First-principles data

vdW-DF2 predicts that orthorhombic WMoIrCu intermetallic (No. 25) has a density of states within about 0.2 eV of the Fermi energy of 0.677 states/eV per atom and a mean carrier speed at the Fermi energy of 4.217 10⁵ m/s. r2SCAN+D3(BJ) predicts that CdO (Pm-3m) (at 6 GPa) has a density of states within about 0.2 eV of the Fermi energy of 0.219 states/eV per atom and a mean carrier speed at the Fermi energy of 1.553 10⁵ m/s. AM05 predicts that hexagonal SrAg3Al2 intermetallic (No. 191) (-3% uniaxial strain along [0001]) has a density of states within about 0.2 eV of the Fermi energy of 0.498 states/eV per atom and a uniaxial tensile stress (negative in compression) of -1.989 GPa. r²SCAN predicts that WMoO5 (Amm2) (at 2 GPa) has a density of states within about 0.2 eV of the Fermi energy of 0.300 states/eV per atom. rSCAN predicts that Ni2In-type MnFeGe (P63/mmc) has a density of states within about 0.2 eV of the Fermi energy of 0.946 states/eV per atom, a spin polarisation near the Fermi level of -64.17 % and a largest atomic spin magnetic moment of 3.560 μ_B. r²SCAN gives orthorhombic Mn3Ir4Ga intermetallic (No. 47) a density of states within about 0.2 eV of the Fermi energy of 0.733 states/eV per atom, a spin polarisation near the Fermi level of 21.77 % and a largest atomic spin magnetic moment of 3.442 μ_B. PBEsol gives monoclinic VRe intermetallic (No. 11) (+3% shear strain between [010] and [100]) a density of states within about 0.2 eV of the Fermi energy of 0.596 states/eV per atom, a mean carrier speed at the Fermi energy of 5.271 10⁵ m/s, a strain-induced change in total energy of 5.706 meV atom⁻¹ and a shearing stress of 4.504 GPa. PBEsol predicts that Ta3B2 (P4/mbm) has a density of states within about 0.2 eV of the Fermi energy of 0.263 states/eV per atom. HSE06 gives rhombohedral PtAu2AgIn2 intermetallic (No. 160) (at 3 GPa) a density of states within about 0.2 eV of the Fermi energy of 0.309 states/eV per atom. r²SCAN predicts that rhombohedral cobalt selenide (Co2Se3) (No. 148) has a density of states within about 0.2 eV of the Fermi energy of 0.296 states/eV per atom, a spin polarisation near the Fermi level of 20.05 % and a largest atomic spin magnetic moment of 1.659 μ_B. LDA gives orthorhombic Fe2CoPt2Ni3 intermetallic (No. 47) a density of states within about 0.2 eV of the Fermi energy of 0.791 states/eV per atom, a spin polarisation near the Fermi level of -41.53 % and a largest atomic spin magnetic moment of 2.840 μ_B. rev-vdW-DF2 gives orthorhombic CuO2F (No. 20) a density of states within about 0.2 eV of the Fermi energy of 0.169 states/eV per atom. LAK predicts that cubic Al4As3N (No. 221) has a density of states within about 0.2 eV of the Fermi energy of 0.283 states/eV per atom. MS-PBEl gives Nb2CoAl4 (Cm) a density of states within about 0.2 eV of the Fermi energy of 0.406 states/eV per atom, a spin polarisation near the Fermi level of -1.13 % and a largest atomic spin magnetic moment of 1.418 μ_B. r²SCAN predicts that CuO (R3m) (+1.6% biaxial strain in the (0001) plane) has a density of states within about 0.2 eV of the Fermi energy of 1.225 states/eV per atom, a strain-induced change in total energy of 2.324 meV atom⁻¹ and an average in-plane normal stress (+ tensile, − compressive) of 2.243 GPa. PBEsol gives rhombohedral lead titanium bismuth selenide (Pb2TiBiSe6) (No. 148) (-2% biaxial strain in the (0001) plane) a density of states within about 0.2 eV of the Fermi energy of 0.463 states/eV per atom, a strain-induced change in total energy of 2.638 meV atom⁻¹ and an average in-plane normal stress (+ tensile, − compressive) of -0.733 GPa. HSEsol gives hexagonal Fe6BSi2 (No. 189) a density of states within about 0.2 eV of the Fermi energy of 0.299 states/eV per atom, a spin polarisation near the Fermi level of -57.94 % and a largest atomic spin magnetic moment of 2.686 μ_B. OFR2 predicts that MgSc2Ge2 (P4/mbm) (+2.25% shear strain between [001] and [110]) has a density of states within about 0.2 eV of the Fermi energy of 0.303 states/eV per atom. PBEsol predicts that cubic Ni3In intermetallic (No. 221) (+1.5% shear strain between [001] and [110]) has a density of states within about 0.2 eV of the Fermi energy of 1.036 states/eV per atom, a mean carrier speed at the Fermi energy of 2.303 10⁵ m/s, a spin polarisation near the Fermi level of -46.11 %, a largest atomic spin magnetic moment of 0.247 μ_B, a strain-induced change in total energy of 0.940 meV atom⁻¹ and a shearing stress of 1.609 GPa. HSE06 predicts that RbGeTe2 (I4/mcm) (on the lattice of RbSnTe2) has a density of states within about 0.2 eV of the Fermi energy of 0.329 states/eV per atom. r2SCAN+D3(BJ) predicts that ReW2S6 (Cm) has a density of states within about 0.2 eV of the Fermi energy of 0.503 states/eV per atom. r2SCAN+rVV10 predicts that Hf3Pt (Cmcm) (on the lattice of Hf3Co) has a density of states within about 0.2 eV of the Fermi energy of 0.993 states/eV per atom. TASK gives cubic rubidium thallium gold hydride (Rb2TlAuH6) (No. 225) a density of states within about 0.2 eV of the Fermi energy of 0.161 states/eV per atom. r2SCAN+SOC gives rhombohedral AgCu2Bi4 intermetallic (No. 166) (remark: doubtful: it relaxed to a cell whose proportions differ from the given one's by over 8%) a density of states within about 0.2 eV of the Fermi energy of 0.469 states/eV per atom.